crystal  symmetry  system  functional  remark  result
wurtzite AlN  P63mc, hexagonal  zinc substitutional on aluminum neighboring a calcium substitutional on aluminum (ZnAl–CaAl), energetically preferred configuration in each charge state  r2SCAN  not checked against measurements  relaxation volume ΔV_rel of the -1 charge state, Fermi energy at the valence band edge 15.4 Å3; trace of the relaxation volume tensor for q = -1, EF at the CBM 8.7 Å3; dΔE_f/dε for (001) in-plane biaxial strain (positive in tension), q = -1, εF = 0 at the VBM -471 meV/%; formation energy strain slope, uniaxial tension ∥ [100], q = -1, EF − E_VBM = 0 -168 meV/%
wurtzite ZnO  P63mc  N on O's site next to interstitial Li, in its lowest form at each charge  DD-r²SCAN  not checked against measurements  defect relaxation volume for q = 0 5.5 Å3; strain derivative of the formation energy in charge state 0 under tensile biaxial strain in the (001) plane -49 meV/%; strain sensitivity of the defect formation energy under [100] uniaxial tensile stress, signed minimum over orientations (q = 0) -16 meV/%; strain sensitivity of the defect formation energy under [100] uniaxial tensile stress, signed maximum over orientations (q = 0) -10 meV/%
θ-Al2O3  -  gallium substitutional on aluminum neighboring a fluorine substitutional on oxygen (GaAl–FO), energetically preferred configuration in each charge state  r2SCAN  the pair may not be bound; not checked against measurements  relaxation volume ΔV_rel of the +1 charge state, Fermi energy at the valence band edge 3.5 Å3; trace of the relaxation volume tensor for q = +1, EF at the CBM 10.7 Å3; dΔE_f/dε for (001) in-plane biaxial strain (positive in tension), q = +1, εF = 0 at the VBM -65 meV/%; formation energy strain slope, uniaxial tension ∥ [100], q = +1, EF − E_VBM = 0 -8 meV/%
Nb  Im-3m  Au on Nb's site next to a vacancy of Nb, in the lowest form on its migration path  r2SCAN  the same calculation in PBEsol missed its lab check  Ω_rel -9.2 Å3
CaF2  Fm-3m  vacancy of F next to a vacancy of F, in its lowest form at each charge  HSE06  not checked against measurements  relaxation volume ΔV_rel of the +1 charge state, Fermi energy at the valence band edge 1.6 Å3; trace of the relaxation volume tensor for q = +1, EF at the CBM 13.8 Å3
zircon-type HfSiO4  -  yttrium substitutional on hafnium neighboring a lanthanum substitutional on hafnium (YHf–LaHf), energetically preferred configuration in each charge state  HSE06  not checked against measurements  relaxation volume ΔV_rel of the +1 charge state, Fermi energy at the valence band edge 27.5 Å3; trace of the relaxation volume tensor for q = +1, EF at the CBM 31.4 Å3
monoclinic ZrO2  P21/c, monoclinic  titanium substitutional on zirconium neighboring a magnesium substitutional on zirconium (TiZr–MgZr), energetically preferred configuration in each charge state  r2SCAN  not checked against measurements  defect relaxation volume for q = 0 -4.9 Å3; strain derivative of the formation energy in charge state 0 under tensile biaxial strain in the (001) plane 122 meV/%; dE_f/dε (uniaxial stress ∥ [100], tensile ε > 0, q = 0) -14 meV/%
rutile GeO2  P42/mnm, tetragonal  scandium substitutional on germanium (ScGe), energetically preferred configuration in each charge state  DD-r²SCAN  not checked against measurements  relaxation volume ΔV_rel of the -1 charge state, Fermi energy at the valence band edge 9.1 Å3; trace of the relaxation volume tensor for q = -1, EF at the CBM 0.7 Å3; dΔE_f/dε for (001) in-plane biaxial strain (positive in tension), q = -1, εF = 0 at the VBM -170 meV/%; formation energy strain slope, uniaxial tension ∥ [100], q = -1, EF − E_VBM = 0 -45 meV/%
cubic BP  F-43m, cubic  Sc substituting for B at the (111) coherent twin boundary, ortho-twin, in the 0 charge state  r²SCAN (VASP)  -  defect relaxation volume away from the fault, in the bulk-like region 17.4 Å3
wurtzite GaN  P63mc  Mn on Ga's site next to Sn on Ga's site, in its lowest form at each charge  r2SCAN  not checked against measurements  defect relaxation volume for q = 0 10.4 Å3; strain derivative of the formation energy in charge state 0 under tensile biaxial strain in the (001) plane -195 meV/%; strain sensitivity of the defect formation energy under [100] uniaxial tensile stress, signed minimum over orientations (q = 0) -70 meV/%; strain sensitivity of the defect formation energy under [100] uniaxial tensile stress, signed maximum over orientations (q = 0) -59 meV/%
A-type La2O3  -  zirconium substitutional on lanthanum neighboring a germanium substitutional on lanthanum (ZrLa–GeLa), energetically preferred configuration in each charge state  DD-r²SCAN  not checked against measurements  relaxation volume ΔV_rel of the +2 charge state, Fermi energy at the valence band edge -6.2 Å3; trace of the relaxation volume tensor for q = +2, EF at the CBM -5.3 Å3; dΔE_f/dε for (001) in-plane biaxial strain (positive in tension), q = +2, εF = 0 at the VBM 414 meV/%; minimum ∂E_form/∂ε over orientations, uniaxial tension along [100] with lateral relaxation, charge state +2, Fermi level at Ev 78 meV/%; upper limit over orientations of the formation energy vs. tensile strain slope, uniaxial stress along [100], charge +2, Fermi energy at the valence band edge 80 meV/%
monoclinic HfO2  -  barium substitutional on hafnium neighboring an aluminum substitutional on hafnium (BaHf–AlHf), energetically preferred configuration in each charge state  HSE06  not checked against measurements  relaxation volume ΔV_rel of the -3 charge state, Fermi energy at the valence band edge 15.4 Å3; trace of the relaxation volume tensor for q = -3, EF at the CBM 15.2 Å3; dΔE_f/dε for (001) in-plane biaxial strain (positive in tension), q = -3, εF = 0 at the VBM -303 meV/%; formation energy strain slope, uniaxial tension ∥ [100], q = -3, EF − E_VBM = 0 -215 meV/%